Compound; Space group; Theory; Modulus of elasticity in shear [GPa]; Elastic modulus [GPa]; experiment
tantalum selenide TaSe; R3̄m, no. 166; r²SCAN+rVV10; 28; 72; -
aluminum oxide AlO; Pnnm, no. 58; r²SCAN; 45; 112; -
lutetium gallium sulfide Lu₄GaS₃; I4/mmm, no. 139; r²SCAN+rVV10; 63; 154; -
cerium cobalt antimonide Ce₂CoSb₄; P4̄m2, no. 115; r²SCAN+rVV10; 40; 100; -
intermetallic Y₂InSn₃; Amm2, no. 38; r²SCAN+rVV10; 40; 100; -
intermetallic CoNiGa₂; P4/mmm, no. 123; r²SCAN; 72; 191; -
ZnInGeAs₃; Cm, no. 8; r²SCAN+rVV10; 36; 92; -
titanium germanide TiGe₂; Cmcm, no. 63; r²SCAN; 80; 195; -
intermetallic Ru₃Os; P6₃/mmc, no. 194; r²SCAN; 226; 561; -
tetragonal CsPb₂Cl₅; -; r²SCAN+rVV10; 12; 31; -
Mg2MnPd5; Pbam; r²SCAN; 41; 111; -
scandium molybdenum boride ScMoB₄; P6/mmm, no. 191; r²SCAN; 220; 511; -
Bi₂₄PdSb₇S₄₈; P1, no. 1; r²SCAN+rVV10; 11; 30; -
Ni₈Co₃Sn(PO₄)₈; P1, no. 1; r²SCAN+U; 45; 118; -
tetragonal AgGaS₂; -; r²SCAN+rVV10; 18; 50; shear modulus 19 GPa, Young's modulus 52 GPa
CsCl-type TmIr; -; r²SCAN; 51; 137; -
intermetallic Fe₄RhGa₂; R3̄m, no. 166; r²SCAN; 72; 188; -
scandium titanium oxide Sc₂TiO₅; Pnma, no. 62; r²SCAN; 70; 182; -
intermetallic Fe₂HfAl; Fm3̄m, no. 225; r²SCAN; 55; 143; -
intermetallic Y₂Pt₃Cu; P6₃/mmc, no. 194; r²SCAN; 64; 169; -
gadolinium manganese boride GdMnB₄; Pbam, no. 55; r²SCAN; 189; 426; -
bismuth copper sulfide Bi₅CuS₈; C2/m, no. 12; r²SCAN+rVV10; 22; 58; -
barium ruthenium gallium boride BaRu₂Ga₂B; P4/mmm, no. 123; r²SCAN; 72; 171; -
calcium copper aluminum germanide Ca₂Cu₃AlGe₄; P4̄m2, no. 115; r²SCAN; 47; 119; -